Computed values

With OFR2, we obtain for scandium incorporated on the hafnium sublattice in Hf3 La2 O9 (#197) (1 in 6) a theoretical widest gap near the Fermi level of 2.700 eV and a theoretical gap between filled and empty levels of 0.000 eV.